gaseous AuMe3(SMe2); PBE0-D3(BJ); electric dipole moment: 4.43 D; HOMO level: -6.19 eV; computed HOMO/LUMO gap, ΔEH-L: 5.74 eV; ZPE: 491.2 kJ mol⁻¹; standard absolute molar entropy, 298 K: 481 J/(mol K); calculated harmonic wavenumber of the strongest IR absorption band: 3021 cm-1
gaseous Rh(acac)2I, acac: acetylacetonate; ωB97X-D3(BJ); dipole moment μ: 1.70 D